Computed values

Fe₄Al(1 0 0) slab [I4/m, #87]
functional: r²SCAN
E_surf: 2.20 J/m2

Bi2Cu(SeO3)4 [P21/c]
functional: r²SCAN
remark: the magnetic order is undecided
largest site-resolved magnetic moment: 0.67 μB
magnetization: 0.04 T
lowest energy among non-FM spin configurations, referenced to FM: 0.0 meV per magnetic atom

V₁₂CrSi₃(1 0 3) slab [Pmmm, #47]
functional: r²SCAN
E_surf: 2.74 J/m2

Zn₂VIO₇ [Pc, #7]
functional: r²SCAN
ΔHf: -1.55 eV atom⁻¹

ZnAlPSe [R3m, #160]
functional: HSEsol
magnetic moment per atom: 0.00 μB per atom

orthorhombic CaHfO₃ [Pnma, #62]
functional: DD-r2SCANH with spin-orbit coupling
theoretical electronic band gap: 7.19 eV

GaRuO4 [Cmmm]
functional: r²SCAN
largest site-resolved magnetic moment: 1.51 μB
magnetization: 0.00 T
absolute DOS spin polarization at EF: 0.00 %
lowest energy among non-FM spin configurations, referenced to FM: -31 meV per magnetic atom

Ba₂IrZn [R3m, #160]
functional: Ziman's formula (on r2SCAN's electron-phonon coupling, with PBEsol's spin-orbit correction)
(1/ρ)(dρ/dT) of the phonon-limited resistivity at 300 K in r2SCAN with any SOC correction: 0.341 % per K

Y₂Cu₂Tl [Cmmm, #65]
functional: Meep, on r2SCAN
wire-grid extinction ratio (ER) at λ = 248 nm: 21.0 dB
WGP transmittance at 248 nm: 45 %

Ba₂FeReO₆ [Fm3̄m, #225]
functional: r²SCAN
ΔHf: -2.41 eV atom⁻¹

Cu₂CdGeSe₂S₂ [Pmn2₁, #31]
functional: r²SCAN
bulk modulus B0: 69 GPa

B-site ordered inverse spinel NiFe₂O₄ [P4₁22, #91], temperature: 300
functional: HSE
proportion of heat-carrying phonon scattering due to 4-phonon interactions at 300 K (Peierls-Boltzmann equation, HSE06 hybrid functional): 4.0 %
HSE06 BTE mean free path Λ50 at 50% thermal conductivity accumulation at 300 K: 218.7 nm
relative increase in HSE06 κph at T = 300 K with all elements monoisotopic: 0.77 %

antifluorite Mg2Ge [Fm-3m]
functional: HSE
minimum direct CB1–CB2 splitting near the CBM (HSE06, up to 5 eV): 0.49 eV

Ti₆Si₂B [P6̄2m, #189]
functional: phonons alone in r2SCAN, at 300 K
electron MFP at 300 K: 6.6 nm
intrinsic (phonon-limited) resistivity ρ at 300 K: 27.88 μΩ-cm

Ca2OsH6 [Fm-3m], temperature: 300
functional: Boltzmann equation in PET-MAD, on a structure that the potential relaxed and DFT didn't
off-diagonal share of the lattice thermal conductivity at 300 K in an MLIP-based BTE calculation: 1.42 %
proportion of heat-carrying phonon scattering due to 4-phonon interactions at 300 K (Peierls-Boltzmann equation, machine-learning force field): 9.8 %
phonon mean-free-path at a normalised accumulated thermal conductivity of 0.5 at 300 K (Peierls–Boltzmann equation, ML interatomic potential): 27.6 nm
300 K lattice thermal conductivity (LTC) along a from the Peierls–Boltzmann equation using a machine-learned potential: 13.94 W m-1 K-1
lattice thermal conductivity along the b axis at 300 K from the Boltzmann transport equation with a machine-learning potential: 13.94 W m-1 K-1
lattice thermal conductivity κL in the c direction at 300 K from the phonon BTE with a machine learning interatomic potential: 13.94 W m-1 K-1

Tm₂CoIn₈(1 1 2) slab [P4/mmm, #123], treated as non-magnetic
functional: GGA-PBEsol
E_surf: 0.99 J/m2